DFT results

Compound, Symmetry, Case, Theory, Remark, Result
amorphous 4:1:1 indium-gallium-zinc oxide, -, "O atom (neighbours In at 2.02 Å (which has 5 O), In at 2.03 Å (6 O), Zn at 2.09 Å (5 O); 3.99 Å from the defect) at an O vacancy (charge +2; the missing O was bonded to 4 In; nearest metals In at 2.0 Å, In at 2.6 Å, In at 2.6 Å, In at 2.7 Å and In at 3.6 Å)", r2SCAN with half a core hole, such values missed their lab check; a learned potential made the glass; includes a lasting rearrangement of the glass, O K-edge absorption onset shift relative to the same atom without the defect -0.29 eV; centre-of-gravity shift of the O K-edge absorption spectrum with respect to the same atom in the defect-free cell -0.13 eV
one adsorbed Fe atom on an Ru(0001) substrate, -, -, transition-state theory on PBEsol with r2SCAN+rVV10's prefactor, the same calculation in r2SCAN+rVV10 missed its lab check on barriers, "surface-diffusion hop rate per path, lowest-barrier direction, 25 °C 2e+07 s⁻¹; surface-diffusion hop rate per path, lowest-barrier direction, 100 °C 2.1e+08 s⁻¹; surface-diffusion hop rate per path, lowest-barrier direction, 250 °C 3.2e+09 s⁻¹; surface-diffusion hop rate per path, lowest-barrier direction, 400 °C 1.5e+10 s⁻¹"
ordered In0.25Al0.75P, P-43m, "interstitial carbon, atomically ordered alloy", hybrid DFT (HSE06), a lower state may be missing; a charge may not be stable; this method missed its lab check, most positive stable charge 2 e; lowest stable charge state -2 e
H2O2(ads) → OOH(ads) + H(ads) on Ir(111) with 1.9 nm⁻² of preadsorbed hexafluoroacetylacetonate, -, "1.61 nm² cell, hfac: hexafluoroacetylacetonate", r2SCAN+rVV10//rev-vdW-DF2, "the same calculation in rev-vdW-DF2 missed its lab check on clean surfaces' barriers; the barrier may be far too high, as the path may not begin at the reactant's lowest pose; only an estimate, as no saddle converged; a reactant or product has no intact minimum; the clean surface's cell may differ in width; further bonds break past the saddle", "ΔEa,app (covered − clean), with gas-phase reference states -0.23 eV"